First-principles data

Ni2TeSe3S3 (P31m), 1/1 SL | GGA-PBEsol | density of states within about 0.4 eV of the Fermi energy 0.545 states/eV per atom | G_Hill 23.90 GPa | Hill-averaged Young's modulus 63.96 GPa | highest Γ-point phonon frequency of the simulation cell 281.5 1/cm | Poisson's ratio νH in the Hill approximation 0.338 | isotropic aggregate VP 4.074 km/s
Rh2Cu3Ni3 (Pmmn), 2/2 SL | GGA-PBEsol (remark: doubtful) | net magnetization 0.30 μ_B/atom